Within SevenNet-l3i5 (machine-learned potential), chromium carbide (CrC₂) [P6₂22] (remark: doubtful: it relaxed to a cell whose proportions differ from the given one's by over 8%) is found to have a formation energy from the elements of 1.1 eV atom⁻¹. TaW₂CN₂ [P-6m2] was studied in DFT-PBEsol, where its formation energy from the elements equals -0.7 eV atom⁻¹.